Li2BeSi5 (P212121) (temperature: 300) was studied in Boltzmann equation in PET-MAD, on a structure that the potential relaxed and DFT didn't, where its orientationally averaged κ_ph at room temperature from the BTE with MLIP force constants equals 1.38 W/m·K, its highest principal lattice thermal conductivity at room temperature from the Peierls–Boltzmann equation with a machine-learned force field equals 1.50 W/m·K, its smallest eigenvalue of κ_lat (ML potential, phonon BTE, T = 300 K) equals 1.17 W/m·K, its κ_L,max/κ_L,min at room temperature (MLIP, BTE) equals 1.28, its Tr(κ_L)/3 of the isotope-pure crystal at room temperature from the phonon Boltzmann equation with an ML interatomic potential equals 1.39 W/m·K and its MLIP-predicted mean relative line width of the phonon modes at room temperature from the Peierls-Boltzmann equation equals 4.16 %.